Calculated properties

We ran PBEsol on rescaled r²SCAN geometries on a freestanding 1.81-nm-thick (110)-oriented thin film of MoSi₂ (I4/mmm, #139) (8 atomic layers, 300 K, current along [1-10]) (remark: not checked against measurements) and found that its ballistic Landauer conductance per unit width at μ − E_F = -0.2 eV is 5.07 G₀/nm, its ballistic Landauer conductance per unit width at μ − E_F = -0.1 eV is 4.38 G₀/nm, its ballistic Landauer conductance per unit width at μ − E_F = +0.1 eV is 9.42 G₀/nm and its ballistic Landauer conductance per unit width at μ − E_F = +0.2 eV is 9.81 G₀/nm.
We ran RPBE on rescaled r²SCAN geometries on a freestanding 0.87-nm-thick (111)-oriented thin film of TiSi₂ (Fddd, #70) (with a the shortest axis and c the longest, 14 atomic layers, both faces Si-terminated and cut 0.28 Å above the next Si layer, 300 K, current along [1-10]) (remark: not checked against measurements; partly reconstructed from the ideal cut) and found that its ballistic conductance per unit width is 5.08 G₀/nm, its Sharvin conductance per unit cross section G_Sh/A is 0.449 ×10¹⁵ S/m², its (G_bal/A)/(G_bal/A)_bulk is 0.732 and its relative conductivity σ/σ_bulk (constant-τ approximation, same τ for both) is 0.382.
When a freestanding 2.16-nm-thick (0001)-oriented thin film of TaN (P-6m2, #187) (15 atomic layers, both faces Ta-terminated, 300 K, current along [1-100]) is calculated with PBEsol on rescaled r²SCAN geometries (remark: not checked against measurements; functionals differ widely on its moments), the ballistic Landauer conductance per unit width at μ − E_F = -0.2 eV is 11.1 G₀/nm, the ballistic Landauer conductance per unit width at μ − E_F = -0.1 eV is 10.5 G₀/nm, the ballistic Landauer conductance per unit width at μ − E_F = +0.1 eV is 7.59 G₀/nm and the ballistic Landauer conductance per unit width at μ − E_F = +0.2 eV is 6.33 G₀/nm.
When a freestanding 1.23-nm-thick (111)-oriented thin film of CoSi₂ (Fm-3m, #225) (12 atomic layers, both faces Si-terminated and cut 0.77 Å above the next Co layer, with 8.2 N atoms/nm² adsorbed in an ordered layer on the top face, 300 K, current along [1-21]) is calculated with PBEsol on rescaled r²SCAN geometries (remark: not checked against measurements), the ballistic conductance per unit width is 11.4 G₀/nm, the Sharvin conductance per unit cross section G_Sh/A is 0.719 ×10¹⁵ S/m², the (G_bal/A)/(G_bal/A)_bulk is 0.878, the relative conductivity σ/σ_bulk (constant-τ approximation, same τ for both) is 0.571 and the ballistic conductance normalized to the clean-film value in the same crystallographic direction is 0.841.
When a freestanding 3.04-nm-thick (110)-oriented thin film of Ta (Im-3m, #229) (13 atomic layers, 300 K, current along [001]) is calculated with RPBE on rescaled r²SCAN geometries (remark: not checked against measurements; a lower magnetic state may have been missed), the ballistic Landauer conductance per unit width at μ − E_F = -0.2 eV is 70.6 G₀/nm, the ballistic Landauer conductance per unit width at μ − E_F = -0.1 eV is 67.7 G₀/nm, the ballistic Landauer conductance per unit width at μ − E_F = +0.1 eV is 61.2 G₀/nm and the ballistic Landauer conductance per unit width at μ − E_F = +0.2 eV is 57.2 G₀/nm.
We ran RPBE on rescaled r²SCAN geometries on a freestanding 0.84-nm-thick (001)-oriented thin film of NiSi (Pnma, #62) (12 atomic layers, both faces Si-terminated and cut 0.59 Å above the next Ni layer, with 5.9 H atoms/nm² adsorbed in an ordered layer on the top face, 300 K, current along [100]) (remark: not checked against measurements) and found that its ballistic conductance per unit width is 3.94 G₀/nm, its Sharvin conductance per unit cross section G_Sh/A is 0.360 ×10¹⁵ S/m², its (G_bal/A)/(G_bal/A)_bulk is 0.565 and its relative conductivity σ/σ_bulk (constant-τ approximation, same τ for both) is 0.232.
When a free-standing 0.18 nm thick (010) film of PtSi (Pnma) (1 atomic layer, 300 K, current along [100]) is calculated with PBEsol on rescaled r²SCAN geometries (remark: not checked against measurements; as cut, the layer is separate chains rather than a bonded sheet; partly reconstructed from the ideal cut; very sensitive to the Fermi level), the ballistic Landauer conductance per unit width at μ − E_F = -0.2 eV is 1.70 G₀/nm, the ballistic Landauer conductance per unit width at μ − E_F = -0.1 eV is 1.35 G₀/nm, the ballistic Landauer conductance per unit width at μ − E_F = +0.1 eV is 0.672 G₀/nm and the ballistic Landauer conductance per unit width at μ − E_F = +0.2 eV is 0.853 G₀/nm.
We ran PBEsol on rescaled r²SCAN geometries on a freestanding 2.18-nm-thick (111)-oriented thin film of NiSi₂ (Fm-3m, #225) (21 atomic layers, both faces Si-terminated and cut 0.78 Å above the next Ni layer, 300 K, current along [10-1]) (remark: not checked against measurements) and found that its ballistic Landauer conductance per unit width at μ − E_F = -0.2 eV is 12.5 G₀/nm, its ballistic Landauer conductance per unit width at μ − E_F = -0.1 eV is 13.0 G₀/nm, its ballistic Landauer conductance per unit width at μ − E_F = +0.1 eV is 15.5 G₀/nm and its ballistic Landauer conductance per unit width at μ − E_F = +0.2 eV is 16.9 G₀/nm.
When a freestanding 0.43-nm-thick (111)-oriented thin film of IrAl (Pm-3m, #221) (5 atomic layers, both faces Al-terminated, 300 K, current along [1-21]) is calculated with RPBE on rescaled r²SCAN geometries (remark: not checked against measurements), the ballistic conductance per unit width is 4.02 G₀/nm, the Sharvin conductance per unit cross section G_Sh/A is 0.713 ×10¹⁵ S/m², the (G_bal/A)/(G_bal/A)_bulk is 2.18 and the relative conductivity σ/σ_bulk (constant-τ approximation, same τ for both) is 1.34.
We ran PBEsol on a freestanding 1.81-nm-thick (111)-oriented thin film of Pt (Fm-3m, #225) (8 atomic layers, 300 K, current along [1-21]) (remark: not checked against measurements) and found that its ballistic conductance per unit width is 42.3 G₀/nm, its Sharvin conductance per unit cross section G_Sh/A is 1.81 ×10¹⁵ S/m², its (G_bal/A)/(G_bal/A)_bulk is 0.837 and its relative conductivity σ/σ_bulk (constant-τ approximation, same τ for both) is 0.699.
When a freestanding 1.9-nm-thick (110)-oriented thin film of RuAl (Pm-3m, #221) (9 atomic layers, with 7.9 N atoms/nm² adsorbed in an ordered layer on the top face, 300 K, current along [1-10]) is calculated with PBEsol on rescaled r²SCAN geometries (remark: not checked against measurements), the ballistic conductance per unit width is 17.7 G₀/nm, the Sharvin conductance per unit cross section G_Sh/A is 0.724 ×10¹⁵ S/m², the (G_bal/A)/(G_bal/A)_bulk is 0.529 and the relative conductivity σ/σ_bulk (constant-τ approximation, same τ for both) is 0.333.
When a freestanding 0.76-nm-thick (100)-oriented thin film of Rh (Fm-3m, #225) (4 atomic layers, with 6.9 F atoms/nm² adsorbed in an ordered layer on the top face, 300 K, current along [001]) is calculated with PBEsol on rescaled r²SCAN geometries (remark: not checked against measurements; functionals differ widely on its moments), the ballistic conductance per unit width is 15.2 G₀/nm, the Sharvin conductance per unit cross section G_Sh/A is 1.55 ×10¹⁵ S/m², the (G_bal/A)/(G_bal/A)_bulk is 0.649, the relative conductivity σ/σ_bulk (constant-τ approximation, same τ for both) is 0.374 and the ballistic conductance normalized to the clean-film value in the same crystallographic direction is 0.614.
When a freestanding 0.73-nm-thick (110)-oriented thin film of Au (Fm-3m, #225) (5 atomic layers, 300 K, current along [1-10]) is calculated with RPBE on rescaled r²SCAN geometries (remark: not checked against measurements), the ballistic Landauer conductance per unit width at μ − E_F = -0.2 eV is 8.52 G₀/nm, the ballistic Landauer conductance per unit width at μ − E_F = -0.1 eV is 8.68 G₀/nm, the ballistic Landauer conductance per unit width at μ − E_F = +0.1 eV is 8.86 G₀/nm and the ballistic Landauer conductance per unit width at μ − E_F = +0.2 eV is 8.99 G₀/nm.
When a freestanding 1.36-nm-thick (110)-oriented thin film of Ir (Fm-3m, #225) (10 atomic layers, 300 K, current along [1-10]) is calculated with PBEsol + non-self-consistent spin-orbit coupling on rescaled r²SCAN geometries (remark: not checked against measurements), the ballistic conductance per unit width is 24.9 G₀/nm, the Sharvin conductance per unit cross section G_Sh/A is 1.43 ×10¹⁵ S/m², the (G_bal/A)/(G_bal/A)_bulk is 0.734 and the relative conductivity σ/σ_bulk (constant-τ approximation, same τ for both) is 0.501.
We ran PBEsol on rescaled r²SCAN geometries on a freestanding 1.29-nm-thick (100)-oriented thin film of NiAl (Pm-3m, #221) (9 atomic layers, both faces Al-terminated, with 6.1 N atoms/nm² adsorbed in an ordered layer on the top face, 300 K, current along [011]) (remark: not checked against measurements) and found that its ballistic Landauer conductance per unit width at μ − E_F = -0.2 eV is 14.4 G₀/nm, its ballistic Landauer conductance per unit width at μ − E_F = -0.1 eV is 14.0 G₀/nm, its ballistic Landauer conductance per unit width at μ − E_F = +0.1 eV is 14.5 G₀/nm and its ballistic Landauer conductance per unit width at μ − E_F = +0.2 eV is 15.3 G₀/nm.
We ran PBEsol + non-self-consistent spin-orbit coupling on rescaled r²SCAN geometries on a freestanding 3.02-nm-thick (0001)-oriented thin film of Os (P6₃/mmc, #194) (14 atomic layers, 300 K, current along [1-100]) (remark: not checked against measurements) and found that its ballistic Landauer conductance per unit width at μ − E_F = -0.2 eV is 45.6 G₀/nm, its ballistic Landauer conductance per unit width at μ − E_F = -0.1 eV is 45.5 G₀/nm, its ballistic Landauer conductance per unit width at μ − E_F = +0.1 eV is 46.0 G₀/nm and its ballistic Landauer conductance per unit width at μ − E_F = +0.2 eV is 46.3 G₀/nm.